Bi2ZrWO8 [C2] by PBEsol => E_form -2.18 eV atom⁻¹